Calculated properties

When Sn2ZrTiO6 (P4/mmm) is calculated with mBJ, the reciprocal of the direction-averaged inverse hole effective mass is 0.455 m0.

We ran r²SCAN+D3(BJ) on potassium tetrafluorocuprate(II) (P21/c) and found that its maximum spin magnetic moment on a single atom is 0.744 μB.

We ran revPBE on AgCu2Au (P3m1) (+1.2% (10-10) biaxial strain) and found that its volume per atom is 16 Å³/atom.

When SrCaCo2O5 (Pmmm) is calculated with MACE-MPA-0 (machine-learned potential), the volume per atom is 13 Å³/atom.